First-principles data

| Compound | Space group | Case | Theory | Remark | Surface energy [J/m²] |
|---|---|---|---|---|---|
| GaCoMn(100) slab | No. 107 | slab thickness = 5.9 Å | HSE12 | doubtful: it includes the strain energy of another functional's geometry | 1.72 |
| Ga$_{2}$PtBa(11$\bar{2}$0) slab | No. 166 | slab thickness = 8.6 Å | HSE06 | doubtful: it includes the strain energy of another functional's geometry | 0.82 |
| YRu2CP | Cmcm | (100) surface, 5.6 Å film | HSE03 | doubtful: it includes the strain energy of another functional's geometry | 2.23 |
| CaSrSi$_{4}$(100) slab | No. 119 | slab thickness = 6.5 Å | r2SCAN | - | 0.88 |
| GaPdSc(001) slab | No. 62 | slab thickness = 3.7 Å | LDA | doubtful: it includes the strain energy of another functional's geometry | 2.07 |
| FeSrBa$_{2}$O$_{6}$(100) slab | No. 87 | slab thickness = 5.9 Å | PBEsol | - | 0.79 |
| Ni$_{4}$SrP$_{2}$(001) slab | No. 136 | slab thickness = 8.7 Å | vdW-DF-cx | doubtful: it includes the strain energy of another functional's geometry | 1.91 |
| NiTiSi(10$\bar{1}$0) slab | No. 189 | slab thickness = 20.9 Å | PBEsol | - | 2.88 |
| GaCd$_{2}$AgSe$_{4}$(100) slab | No. 121 | slab thickness = 6.0 Å | r2SCAN | - | 0.56 |
| Au$_{6}$Ba$_{2}$Ge$_{3}$(10$\bar{1}$0) slab | No. 189 | slab thickness = 20.5 Å | SG4 | doubtful: it includes the strain energy of another functional's geometry | 0.59 |
| PdPtBa$_{2}$(100) slab | No. 11 | slab thickness = 17.1 Å | TM | doubtful: it includes the strain energy of another functional's geometry | 0.72 |
| CrTi$_{5}$N$_{6}$(010) slab | No. 12 | slab thickness = 4.4 Å | HSE06 | not the ground state; doubtful: it includes the strain energy of another functional's geometry | 3.12 |
| La$_{3}$Ba(110) slab | No. 123 | slab thickness = 10.5 Å | HISS | doubtful: it includes the strain energy of another functional's geometry | 0.55 |
| Zn$_{2}$Cd$_{3}$Se$_{2}$Te$_{3}$(11$\bar{2}$0) slab | No. 160 | slab thickness = 6.5 Å | r2SCAN | - | 0.33 |
| orthorhombic CaTiO3 | Pnma | (001) surface, 10.7 Å film | rigid-ion Morse (force field) | - | 1.67 |
| AuCsTe$_{2}$Se(001) slab | No. 15 | slab thickness = 11.4 Å | r2SCAN | - | 0.12 |
| Al$_{4}$Cu$_{3}$(11$\bar{2}$0) slab | No. 160 | slab thickness = 4.1 Å | LDA | doubtful: it includes the strain energy of another functional's geometry | 1.36 |
| Na2TaVSe4 | P-6m2 | (11-20) surface, 3.5 Å film | PBEsol+SOC | doubtful: it includes the strain energy of another functional's geometry | 0.75 |
| BeCd2ZnS4 | R3m | (11-20) surface, 5.8 Å film | HSE06 | - | 0.33 |
| Heusler AlRh$_{2}$Mn(110) slab | - | slab thickness = 4.2 Å | r2SCAN+SOC | - | 2.11 |
| NiIrCaP$_{2}$(100) slab | No. 119 | slab thickness = 5.9 Å | r2SCAN | - | 1.08 |
| Nb2C | Pnma | (010) surface, 4.6 Å film | PBEsol | - | 3.24 |
| In$_{3}$Sr$_{2}$(100) slab | No. 43 | slab thickness = 5.6 Å | HSE06 | doubtful: it includes the strain energy of another functional's geometry | 0.64 |
| PtRh(101) slab | No. 129 | slab thickness = 10.2 Å | LDA | doubtful: it includes the strain energy of another functional's geometry | 2.73 |